Computed values

Compound	Case	Functional	Remark	Thermodynamic threshold (T = 0 K) [eV]
polar dissociation of an isolated Ni(CO)2(PH3) molecule to Ni(CO)2⁻ and PH3⁺ by electron impact	-	CCSD(T)//ωB97X-D3(BJ)	not checked against measurements; some of this molecule's thresholds have a large triples correction; spin-contaminated	10.64
dissociative ionization of gaseous CH2FCHF into CH2FCF + H⁺ + 2 e⁻ by electron impact	parent molecule: 1,2-difluoroethyl radical	r2SCAN-D4//ωB97X-D3(BJ)	not checked against measurements	17.67
gas-phase electron-impact dissociative ionization BH3(NH3) + e⁻ → NH3⁺ + BH3 + 2e⁻	-	CCSD(T)//ωB97X-D3(BJ)	not checked against measurements	11.27
the gas-phase dissociative ionization e⁻ + Hacac → CH3C(CH)OH⁺ (rearranged) + CH3CO + 2 e⁻	parent molecule: acetylacetone (enol)	ωB97M-V//ωB97X-D3(BJ)	-	11.72
In(SH)⁻ + SH channel of dissociative attachment to In(SH)2 in the gas phase	-	PBE0-D3(BJ)//ωB97X-D3(BJ)	not checked against measurements	0.96
the gas-phase dissociative electron attachment e⁻ + MoCl3(PMe3)2 → MoCl2(PMe3)2 + Cl⁻	-	B2GP-PLYP-D3(BJ)//ωB97X-D3(BJ)	not checked against measurements; a ground state's spin is unsure	0.20
the gas-phase dissociative ionization e⁻ + W(C2H4)(CO)5 → W(C2H4)(CO)4 + CO⁺ + 2 e⁻	-	B2GP-PLYP-D3(BJ)//ωB97X-D3(BJ)	not checked against measurements	15.72
gas-phase dissociative ionization e⁻ + Pt(acac) → Pt + acac⁺ (rearranged) + 2 e⁻	acac: acetylacetonato	r2SCAN-D4//ωB97X-D3(BJ)	not checked against measurements; a ground state's spin is unsure	11.53
CF2⁻ + C2F channel of dissociative attachment to C3F3 in the gas phase	parent molecule: trifluoropropargyl radical	r2SCAN-D4//ωB97X-D3(BJ)	not checked against measurements	4.00
gas-phase dissociative electron attachment e⁻ + Nb(NEt2)3 → Nb(NEt2)2⁻ + NEt2	-	B2GP-PLYP-D3(BJ)//ωB97X-D3(BJ)	not checked against measurements; spin-contaminated	3.34
gas-phase dissociative ionization e⁻ + GaMe(hfac) → Ga(hfac) + CH3⁺ + 2 e⁻	hfac: hexafluoroacetylacetonato	B2GP-PLYP-D3(BJ)//ωB97X-D3(BJ)	not checked against measurements	11.10
gas-phase dissociative ionization e⁻ + AuMe2 → AuMe⁺ + CH3 + 2 e⁻	-	B2GP-PLYP-D3(BJ)//ωB97X-D3(BJ)	not checked against measurements	10.51
H⁻ production by DEA to gas-phase H2S2 with HSS as the neutral fragment	parent molecule: disulfane	r2SCAN-D4//ωB97X-D3(BJ)	not checked against measurements	2.25
the gas-phase dissociative ionization e⁻ + TiF4(py) → TiF3(py)⁺ + F + 2 e⁻	py: pyridine	B2GP-PLYP-D3(BJ)//ωB97X-D3(BJ)	not checked against measurements	11.89
the gas-phase dissociative ionization e⁻ + GeHMeCl → GeMeCl⁺ + H + 2 e⁻	-	CCSD(T)//ωB97X-D3(BJ)	not checked against measurements	10.70
the gas-phase ion-pair formation e⁻ + Pd(hfac) → Pd⁺ + hfac⁻ + e⁻	hfac: hexafluoroacetylacetonato	r2SCAN-D4//ωB97X-D3(BJ)	not checked against measurements	7.71